Simulation summary

DFT (r2SCAN) predicts that PdLa2O2 in I4/mmm, no. 139 has an electron effective mass m* of 0.57 m0.
DFT (PBEsol) predicts that Ga2Al3PSb4 in C2 (remark: doubtful: it relaxed to a cell whose proportions differ from the given one's by over 8%) has an electron effective mass m* of 0.16 m0.
AM05 gives ordered Cs0.75K0.25Au in Im-3m, no. 229 (remark: doubtful: the gap is so narrow that the bands may be inverted) an electron effective mass m* of 0.24 m0.
r2SCAN+D4+SOC gives ordered In0.8Al0.2P0.8Sb0.2 in Imm2, no. 44 an electron effective mass m* of 0.09 m0.